DFT results

monoclinic ordered Ba<sub>0.5</sub>Sr<sub>0.5</sub>GeO<sub>3</sub> [C2/c, monoclinic], temperature: 300
functional: Boltzmann equation in PET-OMat, on a structure that the potential relaxed and DFT didn't
relative weight of the Wigner coherence term in κ<sub>lat</sub> at room temperature (BTE with an ML interatomic potential): 25 %
proportion of heat-carrying phonon scattering due to 4-phonon interactions at room temperature (Peierls-Boltzmann equation, machine-learning force field): 10 %
phonon MFP at 50% of cumulative κ<sub>L</sub> at room temperature from the Boltzmann transport equation with an MLIP: 4.2 nm

AgPbOBr [P4/nmm]
functional: r2SCAN+rVV10
largest principal effective mass of holes: 6.19 m0
VB1–VB2 splitting at the VBM: 1.12 eV
closest approach in energy of the next band to the lowest conduction band in the vicinity of the CBM: 0.99 eV
minimum VB1–VB2 splitting over states near the VBM: 0.74 eV
mean conduction-band effective mass parallel to the layers: 0.28 m0

monoclinic HfTe<sub>3</sub> (hafnium tritelluride) [P2<sub>1</sub>/m, monoclinic]
functional: r2SCAN+D4
mean atomic volume: 29.4 Å^3/atom

tetragonal LiAl<sub>2</sub> [I4/mmm, tetragonal]
functional: DFT (r2SCAN)
total magnetic moment per atom: 0.00 μ_B/atom

tetragonal LiMgIrAl [P4/nmm, tetragonal]
functional: DFT (r2SCAN)
electrical resistivity due to phonon scattering at room temperature in the direction of highest conductivity, calculated with r²SCAN: 7.08 uOhm cm

orthorhombic Li<sub>2</sub>ZnCl<sub>4</sub> (dilithium tetrachlorozincate) [Pmn2<sub>1</sub>, orthorhombic]
functional: r2SCAN+rVV10
bulk modulus K: 17 GPa

Nb6SnTe [Pm-3]
functional: DFT (r2SCAN)
density: 9.05 g/cm³
formation energy with respect to competing phases: -32 meV per atom
atomisation energy per atom: 5.79 eV per atom
DOS at E<sub>F</sub>: 0.32 per eV per atom

γ′-V2O5 [Pnma]
functional: r2SCAN, of the electrons alone, at long wavelengths
refractive index n: 2.333
birefringence magnitude: 0.594
experimental value: V2O5 (Pmmn): refractive index = 2.42

orthorhombic ScNbB<sub>4</sub> [Pmmm, orthorhombic]
functional: DFT (r2SCAN)
mean atomic volume: 9.5 Å^3/atom

Hg2Mo2O7 [P-1]
functional: hybrid DFT (HSE06)
calculated E<sub>gap</sub>: 2.67 eV

hexagonal Hf<sub>2</sub>AuC [P6<sub>3</sub>/mmc, hexagonal]
functional: DFT (PBEsol)
resistivity ρ at 300 K: 36.2 uOhm cm

rhombohedral NaInCl<sub>2</sub> [R-3m, rhombohedral]
functional: hybrid DFT (HSE06)
calculated E<sub>gap</sub>: 3.10 eV